Simulation summary

- Cs4BiTaF12 (P-3m1): GGA-PBEsol volume per atom 22 A^3/atom
- Co₃Cu₃Ni₄ (P3m1, trigonal), ε_biax = -1% in the (0001) plane: GGA-PBEsol volume per atom 11 A^3/atom